First-principles data

HSEsol gives CsPbBr3 in R-3m a net magnetic moment of 0.00 μB/atom. r2SCAN+U+rVV10 gives Sr2NiO2Br2 in I4/mmm a net magnetic moment of 0.00 μB/atom. r2SCAN+rVV10 predicts that Cs3FeO3 in P63/m has a net magnetic moment of 0.71 μB/atom. r2SCAN+rVV10 gives KAgF4 in I4/mcm a net magnetic moment of 0.00 μB/atom. r2SCAN+U gives Co3F10 in P-1 a net magnetic moment of 0.08 μB/atom. r2SCAN+rVV10 gives CoVF8 in P21 a net magnetic moment of 0.00 μB/atom. HSE06 gives Li3TlO3 in P-31m a net magnetic moment of 0.00 μB/atom. r2SCAN gives Nb3B4 in Immm a net magnetic moment of 0.00 μB/atom. PBE predicts that NbMo4Si3 in C2/m has a net magnetic moment of 0.00 μB/atom. PBE predicts that TbAs in Fm-3m (remark: 4f moments left out) has a net magnetic moment of 0.00 μB/atom. r2SCAN gives CsZnH3 in P63/mmc a net magnetic moment of 0.00 μB/atom. r2SCAN+U predicts that FeP2O7 in P21 has a net magnetic moment of 0.00 μB/atom. r2SCANh gives Lu3Hf3TaO13 in R3 a net magnetic moment of 0.00 μB/atom. PBE predicts that Cu3AsS4 in Pmn21 has a net magnetic moment of 0.00 μB/atom. optB86b-vdW predicts that Si2O3Cl2 in P321 has a net magnetic moment of 0.00 μB/atom. r2SCAN+rVV10 gives ZrTi2N3I3 in Pmmn a net magnetic moment of 0.00 μB/atom. r2SCAN gives Co3Os2Si in P63/mmc a net magnetic moment of 0.00 μB/atom. r2SCAN+rVV10 gives Mn3SeS2 in P-62m a net magnetic moment of 0.00 μB/atom. r2SCAN predicts that Co3BeP2 in P212121 has a net magnetic moment of 0.00 μB/atom. PBE predicts that PrB2 in P6/mmm (remark: 4f moments left out) has a net magnetic moment of 0.00 μB/atom. PBE gives Fe4Sb3S5 in P1 a net magnetic moment of 0.00 μB/atom. r2SCAN gives Zr2Ni3Si in P63/mmc a net magnetic moment of 0.00 μB/atom. r2SCAN+D4 gives S4O5F8 in P1 a net magnetic moment of 0.00 μB/atom. r2SCAN+rVV10 predicts that LaNi2SbO6 in P63/m has a net magnetic moment of 0.00 μB/atom.